* HfZr3O8 (I-42m, No. 121), biaxial ε∥ = +1.5%, (110) plane: PBE0 theoretical direct gap Eg,dir 6.639 eV
* W3MoS8 (P-6m2, No. 187): r2SCAN+D3(BJ)-ATM+SOC orientationally averaged effective hole mass (harmonic average) 0.717 mₑ
* MgYAuCd (F-43m, No. 216): PET-OMat-S (machine-learned potential) GH 19.75 GPa, Hill-averaged Young's modulus 53.96 GPa, elastic stiffness constant C11 80.55 GPa, elastic stiffness constant C12 60.41 GPa, elastic stiffness constant C44 30.93 GPa, Poisson's ratio (Voigt–Reuss–Hill average) 0.366
* I, sheet: PBE+D3 work function 5.35 eV